DFT results

We ran HSE06+D3(BJ) on a sheet of La2PbI2 (P-3m1) (1 layer) and found that its ionization potential is 4.60 eV. When cubic LaNiBi (F$\bar{4}$3m) is calculated with DFT-HSE06, the calculated band gap is 0.58 eV. We ran PBE0 on a Sn$_{\mathrm{Si}}$ center (site 2 of 2) in monoclinic SiSe$_{2}$ (P2$_{1}$/c) (1-in-8 replacement) and found that its calculated widest gap near the Fermi level is 3.528 eV and its calculated gap between filled and empty levels is 3.528 eV. When undoped SiSe2 (phase not stated) is measured, the band gap is 2.4 eV. When the (1 1 0) facet of orthorhombic Nb$_{2}$Sn$_{3}$ (Cmce) (11.2 Å thin film) is calculated with HSE03 (remark: doubtful: it includes the strain energy of another functional's geometry), the surface energy is 1.07 J/m².